Calculated properties

Formula & Space group & System & Method & Remark & Result \\
\hline
clean wurtzite ZnO(10-10) & - & F atom (bonded to Mo; F-Mo 1.83 Å; one of 2 alike) of intact adsorbed MoF6, surface concentration Γ = 0.75 nm⁻² & r2SCAN ΔSCF on r2SCAN+rVV10 geometries & not checked against measurements; at best metastable, as a reacted form is lower; a bond of the surface opens; less sure, as electrons probably drifted into a level that the hole pulls down & core-level F 1s binding-energy shift (relative to F bonded to Mo in gaseous MoF6) -3.03 eV; final-state (screening) part of the F 1s shift (relative to F bonded to Mo in gaseous MoF6) -1.80 eV \\
hydroxyl-terminated monoclinic HfO$_2$(-111) with 2.3 terminal and 2.3 bridged OH per nm² & - & band of the bend of OH bonded to Hf (one mode per cell) at the reacting site before the step O-H* + Ru(EtCp)(dmpd) → O-Ru(EtCp)* + Hdmpd (dmpd = 2,4-dimethylpentadienyl), cell covering 1.3 square nanometres & PBEsol & not checked against measurements & infrared intensity (per cell, field normal to the surface) 19 km/mol \\
a free-standing (011) film of 8 cation layers cut from polar orthorhombic (Pca21) ZrO2 & - & polar axis c, with 3 HF taken up on each face per 38 Å² cell & one-shot HSE06 on r2SCAN+rVV10 orbitals and geometries & not checked against measurements; the bare film is only metastable; sensitive to the arrangement of H & change in ionisation energy from the bare film (from the bulk band edge, mean of both faces) 1.45 eV \\
amorphous In-Ga-Zn oxide (In:Ga:Zn = 1:3:6) & - & Zn atom (neighbours O at 1.90, 2.17 and 2.17 Å; H at 1.57 Å; nearest metal Zn at 2.82 Å; 1.57 Å from the defect) at interstitial H (charge -1; as H on metal; nearest metals Zn at 1.6 Å, Zn at 1.8 Å, Ga at 2.5 Å, Zn at 3.1 Å and In at 3.2 Å) & r2SCAN ΔSCF & not checked against measurements; a learned potential made the glass; usually not the lowest form at this charge; without the cell's charged background, about 0.2 eV higher per unit of positive charge & core-level Zn 2p binding-energy shift (relative to its element's mean in the defect-free film) 0.26 eV \\
one Pt atom on free-standing pristine monolayer 1H-WSe2, at 6% biaxial tension & - & where it lands & r2SCAN+rVV10 & - & Bader charge of Pt -0.51 e; Hirshfeld moment of Pt 0.00 μB; net spin moment 0.0 μB; shortest Pt-W distance 2.35 Å; shortest Pt-Se distance 2.46 Å \\
clean (100) surface of copper & - & adsorbed product of the step N2H4 → NHNH2* + H* (N2H4 dissociates at a bond to H), surface concentration Γ = 0.99 nm⁻² & r2SCAN on r2SCAN+rVV10 geometries & the product may have lower forms & work function with the adsorbate 3.73 eV \\
rhombohedral lanthanum aluminate & R-3c & arsenic at an interstitial site & r2SCAN with HSE06 band edges & a lower state may be missing; such peaks were too low in GaN & emission peak if radiative (electron capture at charge +3) 1.15 eV \\
a-InGaZnO (In:Ga:Zn = 1:3:2) & - & O atom (neighbours Ga at 1.84 Å (which has 4 O), Zn at 1.98 Å (4 O), Ga at 2.01 Å (5 O), Zn at 2.16 Å (5 O)), pristine, quenched model 6 & r2SCAN ΔSCF & not checked against measurements; a learned potential made the glass & core-level O 1s binding-energy shift (relative to its element's mean in the defect-free film) 0.42 eV \\
the reaction SiH3Cl* → SiH3* + Cl* on Ni-terminated δ-Ni2Si(100) (axes b < a < c) precovered with 5.7 CO per nm² & - & 1.05 nm² cell & harmonic transition-state theory on r2SCAN+rVV10//rev-vdW-DF2 & the same calculation in rev-vdW-DF2 missed its lab check on clean surfaces' barriers; the barrier may be too high, as the path starts above the reactants' lowest state; the layer rearranges into a higher form than its reference, and a lower one may exist; no saddle was found on the path & log10 of the reaction probability per collision from the gas (300 °C, if the layer doesn't block it) 0.0 \\
HZO & Pc & missing oxygen atom neighboring a lanthanum-for-zirconium substitution, O site, CN = 1 Hf + 2 Zr, ⟨d⟩ = 2.11 Å, M = 1 μB (q = 0) and 0 μB (q = -1) & HSE06 & - & mass-weighted displacement ΔQ between the charge states (0/-1) 2.13 amu^½ Å; largest displacement of an atom between the charge states (0/-1) 0.13 Å \\
dissociation of adsorbed CF$_3$C(O)O into adsorbed CF$_2$C(O)O and F on Rh(100) & - & - & r2SCAN+rVV10//rev-vdW-DF2 & the same calculation in rev-vdW-DF2 missed its lab check & activation barrier from the adsorbed reactant 1.18 eV \\
SiH$_2$Cl$_2$* dissociation to SiH$_2$Cl* + Cl* on the Co/Si termination of CoSi(100), Cp-precovered at 1.9 nm⁻² & - & 1.56 nm² of surface per periodic cell & r2SCAN+rVV10//rev-vdW-DF2 & the same calculation in rev-vdW-DF2 missed its lab check on clean surfaces' barriers; the barrier may be too high, as the path starts above the reactants' lowest state; the slab's lower magnetic state isn't used; the clean surface's value is doubtful; the clean surface's cell may differ in width & energy of the transition state less that on the clean surface, both relative to the gas -0.14 eV \\
amorphous InZnO_x (In/Zn = 1/1) & - & O atom (bonded to 2 In and 2 Zn; 2.82 Å from the defect) at an O vacancy holding one H (charge -1; as H on metal; the missing O was bonded to 3 In; nearest metals In at 2.1 Å, In at 2.2 Å, In at 2.3 Å, Zn at 3.1 Å and Zn at 3.2 Å) & r²SCAN & not checked against measurements; a learned potential made the glass; it may ionize in a larger cell; metals trap two of the electrons, and in HSE06 such forms are almost never as stable as charge +1; without the cell's charged background, about 0.2 eV higher per unit of positive charge; with the core hole its sign may differ & initial-state O 1s binding-energy shift (relative to its element's mean in the defect-free film) 0.04 eV; initial-state O 1s binding-energy shift (relative to the same atom without the defect) -0.02 eV \\
amorphous SiCN:H with a hydrogen content of 21 at.% (simulation cell Si$_{46}$N$_{32}$C$_{26}$H$_{28}$) & - & reaction Si-H + HCl → Si-Cl + H2 of one molecule with one Si-H bond, one 1.5 Å bond taken as typical, bond lengths at the attacked Si: 1.50 Å to H and 1.78, 1.82, 1.97 Å to C, outgoing H attached to 1 Si & r2SCAN+rVV10 & barely checked against measurements; the glass is a bond-switching model; other bonds change too; this glass's gap and easiest reactions may be those of defects; probably about 0.2 eV too low, to judge by coupled cluster on molecules & transition-state energy (relative to the free gas and the empty glass) 0.88 eV; activation barrier (from the molecule's lowest state beside the bond) 1.42 eV \\
zinc-blende indium phosphide & F-43m & copper-for-indium substitution, total spin moment of 2 μB in the 0 charge state and 1 μB in the -1 charge state & DD-r2SCAN & such values missed their lab check & vertical emission energy if radiative (electron capture at charge 0) 1.05 eV; vertical photoionization energy (electron release from charge -1) 1.23 eV; vertical emission energy if radiative (hole capture at charge -1) 0.25 eV; vertical photoionization energy (hole release from charge 0) 0.43 eV \\
α-Al$_2$O$_3$(1-102) (hydroxylated, terminal OH: 4.1 nm⁻², bridging OH: 4.1 nm⁻²) & - & band of the O-H stretch of OH bonded to Al and Hf (the lower in wavenumber of 2 such; one mode per cell) at the reacting site after the step O-H* + HfCl4 → O-HfCl3* + HCl, cell covering 1.2 square nanometres & r2SCAN+rVV10 & such values missed their lab check in r2SCAN+rVV10; the product may have lower forms & harmonic wavenumber 3688 cm-1; anharmonic wavenumber (Morse estimate) 3497 cm-1; harmonic wavenumber with D in place of H 2681 cm-1 \\
gallium phosphide & F-43m & phosphorus recoil atom, PKA coordinated by 4 Ga, 144-atom supercell, 0 K, recoil direction [-0.2 -1 -0.57], 29° from the direction to a bonded neighbor, impact parameter 1.1 Å with the Ga atom 2.1 Å ahead, single trajectory, PKA energy 20.6 eV & r2SCAN molecular dynamics & may be off, as a trajectory didn't conserve energy well & distance of the struck atom from its site (at 4 fs) 0.45 Å; distance of the struck atom from its site (at 5.04 fs) 0.56 Å; distance of the struck atom from its site (at 8.38 fs) 0.89 Å; distance of the struck atom from its site (at 12.45 fs) 1.20 Å; distance of the struck atom from its site (at 17.02 fs) 1.47 Å; distance of the struck atom from its site (at 25.97 fs) 1.99 Å \\
single P adatom on uncoated GaN(10-10) & - & - & HSE06+D3(BJ)//r2SCAN+rVV10 & not checked against measurements & adsorption energy from the free atom (negative if bound) -2.993 eV \\
an O vacancy with 2 La in place of 2 Hf beside it near the interface of monoclinic HfO2(001) on amorphous SiO2 & - & 0.2 Å into the monoclinic HfO2 from interface 1 & HSE06 & one site in one model & net spin moment (charge state -1) 1 μB; largest Hirshfeld spin of one atom, on Si (charge state -1) 0.49 μB \\
(101) face of α-cristobalite (SiO$_2$) bearing 4.9 single silanols (≡Si–OH) per square nanometre & - & reaction O-H* + BCl3 + MeNH2 → O-BCl2* + MeNH2·HCl (first ligand exchange), calculated in a cell of 1.63 square nanometers & r2SCAN+rVV10 & the saddle covers only a later part of the step; charges from the smooth valence density & Bader charge of the reacting O atom at the transition state -1.63 e; Bader charge of the reacting H atom at the transition state 0.54 e; Bader charge of the reacting B atom at the transition state 2.13 e; Bader charge of the reacting Cl atom at the transition state -0.68 e; Bader charge of the reacting N atom at the transition state -1.26 e \\
β-Si$_3$N$_4$ (0001) surface without adsorbates & - & N atom (in C2H6N; bonded to 2 C, and to Si of the surface) of reacted Ti(NMe2)4 (split into C6H18N3Ti (on N and Si) and C2H6N (on Si)), surface concentration Γ = 0.67 nm⁻² & r2SCAN+rVV10 & the surface is metastable, as it has a lower form; other products may be lower & bond length N-C 1.47 Å; bond length N-Si (to the surface) 1.76 Å; height above the adsorbate-free surface's top heavy atom 1.4 Å \\
Ti$_2$AlC & P6$_3$/mmc & migration of the vanadium interstitial & r²SCAN & - & magnetic moment of V (at the transition state) 2.07 μB; relaxation volume (at the transition state) 12.5 Å³; shortest V-Al distance (at the transition state) 2.68 Å; shortest V-Ti distance (at the transition state) 2.75 Å \\
wurtzite Al0.75Sc0.25N with Hf on 6.25% of the cation sites and compensating vacancies on 2.08% of the cation sites & - & (0001) film at -2% biaxial strain, one quasi-random Al32Sc12Hf3N48 cell, lowest unconstrained path found for polarization reversal in 48 formula units & HSE06 on r2SCAN+rVV10 geometries & not checked against measurements & switching barrier 66.8 meV per formula unit \\
reaction Pt(CH3)3(Cp)* → Pt(CH2)(CH3)2(Cp)* + H* on Si-terminated PtSi(011) (axes b < a < c) precovered with 3.8 N(CH3)2 per nm² & - & 1.58 nm² of surface per periodic cell & RPBE//rev-vdW-DF2 & the reactant is unbound in this method, so this means little & activation barrier from the adsorbed reactant 2.14 eV \\